Simulation summary

cubic Y2O3 (space group Ia-3), Ni on Y's site, charge -2, spin 1/2, on the Y site with 6 O at a mean 2.28 Å, about C1 symmetry, nucleus: Y with 6 O at 2.21 to 2.35 Å, 3.21 Å from the atom with the most spin
functional: HSE06
remark: hardly checked against measurements for such a metal; the isotropic part lacks core polarization
yttrium-89 principal hyperfine coupling closest to zero: 2.32 MHz
intermediate-magnitude principal value of the ⁸⁹Y hyperfine tensor: 2.39 MHz
largest-magnitude principal value of the ⁸⁹Y hyperfine tensor: 3.34 MHz